DFT results

* ordered MoSe₀.₅S₁.₅ (P3m1, #156), under biaxial strain of +1.6% in the (0001) plane: DFT-LDA electron effective mass 0.59 m_0
* Sn3PtS8 (C2/m): PBE+D3(BJ) electron effective mass 0.55 m_0
* vacancy-ordered double perovskite Rb2SnBr6 (Fm-3m): r2SCAN meta-GGA electron effective mass 0.37 m_0
* Sr₂InVO₆ (Fm3̄m, #225): DFT (PBE) electron effective mass 2.15 m_0